Calculated properties

Sr2Mn2O5 in Ima2
functional: r2SCAN+U
nearest neighbours (Mn–O): 1.87 Å
nearest neighbours (Sr–O): 2.46 Å

Li3PrBi2 in P-3m1
functional: DFT-r2SCAN
nearest neighbours (Li–Bi): 2.82 Å
nearest neighbours (Li–Li): 2.93 Å
nearest neighbours (Pr–Bi): 3.33 Å